Crystal  Space group  System  Functional  Remark  Result
L12 Pt3Ti  -  Rh incorporated on the Pt sublattice, 1 in 24  DFT (PBEsol)  -  DOS within ~0.4 eV of EF 0.628 states/eV per atom
GaNi4Zr  F-43m, No. 216  Cd incorporated on the Ga sublattice, 1 in 4  MS0  -  DOS within ~0.4 eV of EF 0.727 states/eV per atom
Tl3La5  C2/c, No. 15  neutral native Tl interstitial, 32-atom cell  DFT (PBEsol)  -  DOS within ~0.4 eV of EF 1.056 states/eV per atom
ZrAgZn2  Fm-3m  Al substituting for Zn, 1 in 16  TM  -  DOS within ~0.4 eV of EF 0.433 states/eV per atom
AgPt6W  P4/mmm, No. 123  Li incorporated on the Ag sublattice, 1 in 4  DFT (r2SCAN)  -  DOS within ~0.4 eV of EF 0.626 states/eV per atom
rock-salt InSe  Fm-3m, No. 225  Sc incorporated on the In sublattice, 12.5% Sc  DFT (r2SCAN)  doubtful: the k-mesh, or the interpolation on it, may be too coarse  DOS within ~0.4 eV of EF 0.385 states/eV per atom
Cu3Au-type InPt3  -  -  WC  -  DOS within ~0.4 eV of EF 0.699 states/eV per atom
RuBe2  P63/mmc, No. 194  -  M11-L  -  DOS within ~0.4 eV of EF 0.652 states/eV per atom
sudovikovite (PtSe2)  -  Rh incorporated on the Pt sublattice, 1 in 9  r2SCAN+D3(BJ)  -  DOS within ~0.4 eV of EF 0.172 states/eV per atom
Zr4InN3  P63/mmc  -  r2SCAN+SOC  -  DOS within ~0.4 eV of EF 0.271 states/eV per atom
CuSe  Cmcm, No. 63  I incorporated on the Se sublattice (4-fold site), 1 in 18  hybrid DFT (HSE06)  -  DOS within ~0.4 eV of EF 0.277 states/eV per atom
CoRh  P3m1, No. 156  -  v2-sregTM  -  DOS within ~0.4 eV of EF 1.207 states/eV per atom; spin polarization near the Fermi level -22.69 %; maximum atom-resolved spin moment 1.989 Bohr magnetons